Simulation summary

Calculations on ScNb3O9 (P21/m) with Boltzmann equation in r2SCAN yield a share of the lattice thermal conductivity that is tunnelling between modes at 300 K by the Boltzmann equation in r2SCAN of 11.61 %, a ratio of the lattice thermal conductivity in r2SCAN at 300 K in the best direction to that in the worst of 1.33, a lattice thermal conductivity in r2SCAN at 300 K in the worst direction of 3.30 W/(m K), a mean width of the phonons, as a share of their frequency, in r2SCAN at 300 K of 2.2 % and a mean lattice thermal conductivity at 300 K by the Boltzmann equation in r2SCAN of 3.81 W/(m K).
With Boltzmann equation in r2SCAN, we obtain for GeS2 (Fdd2) a share of the lattice thermal conductivity that is tunnelling between modes at 300 K by the Boltzmann equation in r2SCAN of 21.00 %, a ratio of the best direction's lattice thermal conductivity to the worst's at 300 K by the Boltzmann equation in r2SCAN of 2.32, a lattice thermal conductivity in its worst direction at 300 K by the Boltzmann equation in r2SCAN of 0.53 W/(m K), a mean width of the phonons, as a share of their frequency, in r2SCAN at 300 K of 2.8 % and a mean lattice thermal conductivity in r2SCAN at 300 K of 0.91 W/(m K).
Calculations on beta-Cd3TeO6 with Boltzmann equation in r2SCAN yield a share of the lattice thermal conductivity that is tunnelling between modes at 300 K by the Boltzmann equation in r2SCAN of 8.18 %, a ratio of the best direction's lattice thermal conductivity to the worst's at 300 K by the Boltzmann equation in r2SCAN of 1.14, a lattice thermal conductivity in its worst direction at 300 K by the Boltzmann equation in r2SCAN of 4.15 W/(m K), a mean width of the phonons, as a share of their frequency, at 300 K by the Boltzmann equation in r2SCAN of 3.57 % and a mean lattice thermal conductivity in r2SCAN at 300 K of 4.53 W/(m K).
Calculations on trigonal Sc2YN3 (#164) with Boltzmann equation in r2SCAN yield a share of the lattice thermal conductivity that is tunnelling between modes at 300 K by the Boltzmann equation in r2SCAN of 2.64 %, a ratio of the best direction's lattice thermal conductivity to the worst's at 300 K by the Boltzmann equation in r2SCAN of 1.11, a lattice thermal conductivity in its worst direction at 300 K by the Boltzmann equation in r2SCAN of 14.85 W/(m K), a mean width of the phonons, as a share of their frequency, at 300 K by the Boltzmann equation in r2SCAN of 1.70 % and a mean lattice thermal conductivity at 300 K by the Boltzmann equation in r2SCAN of 15.89 W/(m K).
With Boltzmann equation in r2SCAN, we obtain for defect chalcopyrite CdGa2Se4 (I-4) a share of the lattice thermal conductivity that is tunnelling between modes at 300 K by the Boltzmann equation in r2SCAN of 1.06 %, a ratio of the best direction's lattice thermal conductivity to the worst's at 300 K by the Boltzmann equation in r2SCAN of 1.15, a lattice thermal conductivity in its worst direction at 300 K by the Boltzmann equation in r2SCAN of 4.65 W/(m K), a mean width of the phonons, as a share of their frequency, at 300 K by the Boltzmann equation in r2SCAN of 0.98 % and a mean lattice thermal conductivity in r2SCAN at 300 K of 4.88 W/(m K).
With Boltzmann equation in r2SCAN, we obtain for tetragonal BeCu2GeS4 (#121) a share of the lattice thermal conductivity that is tunnelling between modes at 300 K by the Boltzmann equation in r2SCAN of 1.60 %, a ratio of the best direction's lattice thermal conductivity to the worst's at 300 K by the Boltzmann equation in r2SCAN of 1.09, a lattice thermal conductivity in its worst direction at 300 K by the Boltzmann equation in r2SCAN of 8.74 W/(m K), a mean width of the phonons, as a share of their frequency, at 300 K by the Boltzmann equation in r2SCAN of 2.06 % and a mean lattice thermal conductivity at 300 K by the Boltzmann equation in r2SCAN of 9.28 W/(m K).
With Boltzmann equation in r2SCAN+rVV10, we obtain for Ag2In2GeS6 (Cc) a share of the lattice thermal conductivity that is tunnelling between modes at 300 K by the Boltzmann equation in r2SCAN of 22.63 %, a ratio of the best direction's lattice thermal conductivity to the worst's at 300 K by the Boltzmann equation in r2SCAN of 1.53, a lattice thermal conductivity in its worst direction at 300 K by the Boltzmann equation in r2SCAN of 0.52 W/(m K), a mean width of the phonons, as a share of their frequency, at 300 K by the Boltzmann equation in r2SCAN of 4.74 %, a mean lattice thermal conductivity at 300 K by the Boltzmann equation in r2SCAN of 0.65 W/(m K) and a mean lattice thermal conductivity in r2SCAN with dispersion forces at 300 K in grains of 20 nm of 0.346 W/(m K).
Calculations on orthorhombic ZrGeTe4 (#36) with Boltzmann equation in r2SCAN+rVV10 yield a share of the lattice thermal conductivity that is tunnelling between modes at 300 K by the Boltzmann equation in r2SCAN of 1.00 %, a ratio of the best direction's lattice thermal conductivity to the worst's at 300 K by the Boltzmann equation in r2SCAN of 7.23, a lattice thermal conductivity in r2SCAN with dispersion forces at 300 K in the worst direction of 1.03 W/(m K), a mean width of the phonons, as a share of their frequency, in r2SCAN with dispersion forces at 300 K of 1.4 % and a mean lattice thermal conductivity at 300 K by the Boltzmann equation in r2SCAN of 3.72 W/(m K).